First-principles data

According to r2SCAN+rVV10, SrPdBi [Pnma] has a theoretical density of 8.59 g/cm3, an energy above the lowest-energy combination of other phases of -25 meV per atom, an E_coh per atom of 3.81 eV/atom and a N(EF) of 0.56 per eV per atom. According to PBE, BaSn [Cmcm] has a theoretical density of 5.28 g/cm3, an energy above the lowest-energy combination of other phases of -53 meV per atom, an E_coh per atom of 3.24 eV/atom and a N(EF) of 0.35 per eV per atom. At the r²SCAN level, LiZr2Os3Si3 [Amm2] shows a theoretical density of 10.33 g/cm3, an energy above the lowest-energy combination of other phases of 59 meV per atom, an E_coh per atom of 6.34 eV/atom and a N(EF) of 0.21 per eV per atom. At the r²SCAN level, K5GdO4 [Pmmn] shows a theoretical density of 3.10 g/cm3, an energy above the lowest-energy combination of other phases of 19 meV per atom and an E_coh per atom of 3.81 eV/atom. At the r²SCAN level, SrCuC [C2/m] shows a theoretical density of 4.39 g/cm3, an E_coh per atom of 4.46 eV/atom and a N(EF) of 0.399 per eV per atom. At the r²SCAN level, sodium lutetium sulfide [R-3m] shows a theoretical density of 5.04 g/cm3, an energy above the lowest-energy combination of other phases of -175 meV per atom and an E_coh per atom of 4.93 eV/atom. At the r2SCAN+rVV10 level, Lu2ThZrSb2 [P222_1] shows a theoretical density of 9.62 g/cm3, an E_coh per atom of 5.30 eV/atom and a N(EF) of 0.491 per eV per atom. According to r2SCAN+rVV10, Gd2Sb [I4/mmm] has a theoretical density of 8.39 g/cm3, an energy above the lowest-energy combination of other phases of -20 meV per atom, an E_coh per atom of 4.81 eV/atom and a N(EF) of 0.47 per eV per atom. According to r2SCAN+rVV10, WSiAs [C2/m] has a theoretical density of 9.89 g/cm3, an E_coh per atom of 5.52 eV/atom and a N(EF) of 0.134 per eV per atom. At the r²SCAN level, Ba2BiNbO6 [Fm-3m] shows a theoretical density of 7.00 g/cm3, an energy above the lowest-energy combination of other phases of 37 meV per atom and an E_coh per atom of 5.64 eV/atom. According to r2SCAN+rVV10, SrLaBiTe [P4/mmm] has a theoretical density of 6.39 g/cm3, an energy above the lowest-energy combination of other phases of 41 meV per atom and an E_coh per atom of 4.44 eV/atom. At the r²SCAN level, Pd3As2Se2 [P-3m1] shows a theoretical density of 7.96 g/cm3, an energy above the lowest-energy combination of other phases of 92 meV per atom, an E_coh per atom of 3.59 eV/atom and a N(EF) of 0.48 per eV per atom.